Q: What does PBE give for NbNiSi (F-43m, #216)?
A: The softest optical mode frequency at q = 0 (negative if unstable) is 250.6 cm-1.

Q: What does PET-OMat-S (machine-learned potential) give for L12 SnPt3 (Pm-3m, #221)?
A: The softest optical mode frequency at q = 0 (negative if unstable) is 80.48 cm-1.

Task: estimate the SevenNet-l3i5 (machine-learned potential) result for BSbO4 (I41/amd, #141).
Answer: softest optical mode frequency at q = 0 (negative if unstable) 167.2 cm-1

Task: estimate the PBEsol result for B3Sb2As (Imm2, #44).
Answer: softest optical mode frequency at q = 0 (negative if unstable) 121.9 cm-1

Q: What does PET-OMat-S (machine-learned potential) give for Li3PS4 (lithium thiophosphate) (I-42m, #121) (ε = +2% along [110], all other strain components zero)?
A: The softest optical mode frequency at q = 0 (negative if unstable) is 101.1 cm-1.

Task: estimate the PET-OMat-S+D3(BJ) (machine-learned potential) result for WMoO4 (P-6m2, #187) (-1% equibiaxial strain in (0001)).
Answer: softest optical mode frequency at q = 0 (negative if unstable) 22.36 cm-1

Q: What does r²SCAN give for TaW (Cmmm, #65) (-3% strain applied along the [010] axis)?
A: The softest optical mode frequency at q = 0 (negative if unstable) is 134.6 cm-1.

Task: estimate the PW91 result for rutile tin dioxide (-0.75% strain applied along the [100] axis).
Answer: softest optical mode frequency at q = 0 (negative if unstable) 108.0 cm-1

Task: estimate the PBE+D3(BJ) result for ceria (CeO2) (Fm-3m) (+2% uniaxial strain along [110], other dimensions held).
Answer: softest optical mode frequency at q = 0 (negative if unstable) 276.0 cm-1

Task: estimate the PET-OMat-S (machine-learned potential) result for Hf2Cd (I4/mmm, #139).
Answer: softest optical mode frequency at q = 0 (negative if unstable) 79.48 cm-1

Task: estimate the r²SCAN result for NaBiPI (R3m, #160).
Answer: softest optical mode frequency at q = 0 (negative if unstable) 51.85 cm-1

Q: What does PET-MAD-S 1.6+D3(BJ) (machine-learned potential) give for LiHgP (F-43m, #216)?
A: The softest optical mode frequency at q = 0 (negative if unstable) is 153.3 cm-1.